Computed values

1. tetragonal Zn<sub>7</sub>Cd<sub>8</sub>NbSi<sub>16</sub>P<sub>32</sub> (I-4, no. 82): r2SCAN meta-GGA volume 20.2 A^3/atom
2. Hg3ZnTe4 (I-42m): HSE06 hybrid DFT computed minimum direct energy gap 0.47 eV, computed band gap with SOC 0.16 eV
3. cubic OsTcZr<sub>2</sub> (Fm-3m, no. 225): r2SCAN meta-GGA shear modulus of elasticity 95 GPa, Young modulus 246 GPa
4. monoclinic In<sub>2</sub>Ba<sub>3</sub>P<sub>4</sub> (C2/c, no. 15): r²SCAN+rVV10 hydrogenic acceptor level depth E<sub>A</sub> − E<sub>V</sub> 29.8 meV, hydrogenic acceptor radius 13.1 Å, hydrogenic donor binding energy 38.7 meV, hydrogenic donor radius 9.9 Å, static relative permittivity ε<sub>r</sub> screening a point charge 18.1
5. triclinic Nb<sub>2</sub>Sr<sub>6</sub>O<sub>11</sub> (P1, no. 1), (2-10)-oriented surface: r2SCAN meta-GGA surface energy σ 1.02 J m-2
6. hexagonal WHfSi (P-62m, no. 189): r2SCAN meta-GGA crystallographic density D<sub>x</sub> 13.22 g/cc, energy relative to competing phases 118 meV atom⁻¹, E<sub>coh</sub> 6.90 eV per atom, density of states at the Fermi level 0.99 per eV per atom
7. Sm3NS3 (Pnma): r2SCAN meta-GGA (remark: 4f moments left out) total magnetic moment per atom 0.00 μB per atom
8. rhombohedral Tl<sub>2</sub>MgC<sub>2</sub>O<sub>6</sub> (R-3, no. 148): HSE06 hybrid DFT computed minimum direct energy gap 4.53 eV, computed band gap with SOC 3.46 eV
9. monoclinic Ni<sub>5</sub>La<sub>2</sub>B<sub>4</sub> (C2/m, no. 12): r²SCAN+rVV10 elongation of the Wulff shape 1.05, equilibrium morphology flatness 1.148, area fraction of the dominant facet family in the Wulff shape 25 %, surface energy weighted by Wulff facet area fractions 1.92 J m-2, energy of formation of a 5 nm nanocrystal -0.292 eV per atom, sphericity Ψ of the equilibrium particle shape 0.93
10. LaFeRhSi2 (P4/nmm): r2SCAN meta-GGA volume 17.4 A^3/atom
11. orthorhombic Cd<sub>2</sub>GeO<sub>4</sub> (cadmium orthogermanate) (Pnma, no. 62): r²SCAN+rVV10 shear modulus of elasticity 12 GPa, Young modulus 33 GPa
12. Co24Pt5 (I-43m), interstitial Fe: r2SCAN meta-GGA (remark: with one Co atom pushed out of its site, with the framework broken) binding energy E<sub>b</sub> of one inserted Fe atom -2.23 eV
13. cubic AlTi<sub>3</sub>O (Pm-3m, no. 221): r2SCAN meta-GGA crystallographic density D<sub>x</sub> 4.47 g/cc, energy relative to competing phases 85 meV atom⁻¹, E<sub>coh</sub> 5.40 eV per atom, density of states at the Fermi level 0.99 per eV per atom
14. tetragonal AlCuSiSe<sub>4</sub> (I-4, no. 82): HSE06 with spin-orbit coupling where it matters, at 300 K hole density-of-states effective mass (HSE06) 4.42 mₑ
15. CaLu7Nb8C16 (P-1): r2SCAN meta-GGA shear modulus of elasticity 160 GPa, Young modulus 384 GPa
16. orthorhombic NbCs<sub>10</sub>AsS<sub>8</sub>Cl<sub>4</sub> (Imm2, no. 44): HSEsol computed bandgap 3.55 eV